Calculated properties

| Formula | Symmetry | System | Method | Result |
|---|---|---|---|---|
| HfZr | P-6m2 | -1% biaxial strain in the (0001) plane | DFT (PBEsol) | density of states within about 0.2 eV of the Fermi level 0.915 states/eV per atom; mean Fermi velocity 3.018 10⁵ m/s; energy relative to the unstrained cell 2.458 meV/atom; mean in-plane stress, positive in tension -1.841 GPa |
| BLaPt3 | Pm-3m, #221 | pressure: 4 GPa | DFT (PBE) | density of states within about 0.2 eV of the Fermi level 0.745 states/eV per atom; elastic constant C11 232.0 GPa; elastic constant C12 145.7 GPa; elastic constant C44 -40.10 GPa |